First-principles data

Within HSE12s, RhBi4 (110) [P4/nbm, tetragonal] (film 19.9 angstroms in thickness) (remark: doubtful: it includes the strain energy of another functional's geometry) is found to have a surface energy per unit area of 0.45 J/m^2.
Within SevenNet-0+D3(BJ) (machine-learned potential), the neutral O_{i} defect in Ba2MgF6 [P-3m1, trigonal] (27-atom cell, chemical potentials of the pure elements) is found to have a formation energy of 2.95 eV.
Within PBEsol, In5N2PAs2 [Imm2] is found to have a N(E) within ~0.2 eV of EF of 0.040 states/eV per atom, a G_VRH of 32.53 GPa, a VRH Young's modulus of 85.32 GPa, a νH of 0.311, an empirical Vickers hardness estimate of 4.912 GPa and a polycrystalline P-wave velocity of 4.452 km s⁻¹.
Within r²SCAN+SOC, Y4PtZn2Al [R-3m, rhombohedral] is found to have a N(E) within ~0.4 eV of EF of 0.507 states/eV per atom.